Simulation summary

With r2SCAN-D4//ωB97X-D3(BJ), we obtain for the electron-induced dipolar dissociation of gaseous SnBrI<sub>3</sub> into I⁻ and SnBrI<sub>2</sub>⁺ (remark: not checked against measurements) a thermochemical threshold energy at 0 K of 7.12 eV. With LAK on r2SCAN geometries, we obtain for an O atom (bonded to 2 In, 1 Ga and 1 Zn; 3.35 Å from the defect) at interstitial H (charge -1; as H on metal; nearest metals Zn at 1.6 Å, In at 2.1 Å, Ga at 2.4 Å, Ga at 3.1 Å and Ga at 3.2 Å) in amorphous In-Ga-Zn oxide (In:Ga:Zn = 1:3:2) (remark: such values missed their lab check; a learned potential made the glass; usually not the lowest form at this charge; includes a lasting rearrangement of the glass; the sign means little, as η is near 1) a quadrupole coupling C_Q of ¹⁷O of -3.76 MHz. Calculations on a C atom (bonded to 3 H and O) of intact adsorbed MeOH on HfO<sub>2</sub>(-111) (monoclinic, hydroxylated, 2.3 terminal OH nm⁻² + 2.3 bridging OH nm⁻²) (at a coverage of 0.76/nm²) with PBEsol ΔSCF on r2SCAN+rVV10 geometries (remark: its lab check passed, but had no case like this) yield a core-level C 1s binding energy (from the vacuum level of the adsorbate-free surface, calibrated to one measured line) of 291.47 eV. With r2SCAN + Kubo-Greenwood on PBEsol geometries, we obtain for Co<sub>65</sub>Al<sub>35</sub> (amorphous) (melt-quenched, begun with parallel moments, atoms at rest, two spin channels in parallel) (remark: the same calculation in PBEsol missed its lab check on glasses; spin mixing could raise it; one sample is partly crystalline; this functional tends to overestimate metals' moments; a learned potential made the glass) a residual resistivity of 94.2 μΩ cm. Calculations on the aqueous cleavage of the Si-O bond of Si(CH3)3-OSi(OH)3 (a cluster model of a silylated oxide or low-k film) by two HF (3 more waters included explicitly, 1 mol dm⁻³ etchant with its components already associated, proceeds directly with no adduct) with LC-ωPBE-D3(BJ)/SMD//B3LYP-D4 (remark: this method missed its lab check) yield a Gibbs energy of the reactant complex relative to the separated reactants (25 °C) of 31.5 kJ/mol, a Gibbs energy of the transition state relative to the separated reactants (Si-F forms, Si-O breaks and 5 H transfers, 25 °C) of 95.5 kJ/mol and a Gibbs energy of the product complex relative to the separated reactants (25 °C) of 17.4 kJ/mol. Calculations on the electron-induced dipolar dissociation of gaseous SiH<sub>3</sub>I into I⁻ and SiH<sub>3</sub>⁺ with r2SCAN-D4//ωB97X-D3(BJ) (remark: not checked against measurements) yield a thermochemical threshold energy at 0 K of 8.37 eV. With PBEsol, we obtain for wurtzite AlN co-doped with Mg (4.17% of cation sites) and Ti (4.17% of cation sites) (0 GPa, Al<sub>44</sub>Mg<sub>2</sub>Ti<sub>2</sub>N<sub>48</sub> quasirandom supercell, single configuration) a longitudinal sound speed along c at open circuit of 10.38 km/s. Calculations on (dimethylamino)dimethyl(octyl)silane adsorbed on amorphous Si<sub>3</sub>N<sub>4</sub> with 4.3 NH<sub>2</sub> and 4.3 NH per 100 Å² of surface (at a gas pressure of 10 Pa, in a 2.33 nm² simulation cell) with transition-state theory on rev-vdW-DF2//r2SCAN+rVV10 (remark: not checked against measurements; one patch of a glass that a learned potential made; the slab has a lower form) yield a log10 of the equilibrium fractional coverage by the intact molecule, ignoring reactions (250 °C) of -7.8.